Ge hopping along Si⁰-C(for Si²⁺)-O at a Si(001)/SiO2 interface, model B (entry 12: Si-Si 2.34 Å, Si-O-Si 138°) at +4.0% strain by HSE -> formation energy with respect to the atom in crystalline silicon 2.79 eV, reaction energy ΔE for the diffusion step -2.93 eV